First-principles data

intermetallic HfZrAuAg(110) in P4mm, d_slab = 9.8 Å
functional: hybrid DFT (HSE06)
work function: 4.3 eV

SSnTe in C2, neutral S vacancy (site 2 of 2), 24 atoms per supercell, pure elements as reference
functional: DFT (PBEsol)
formation energy: 0.7 eV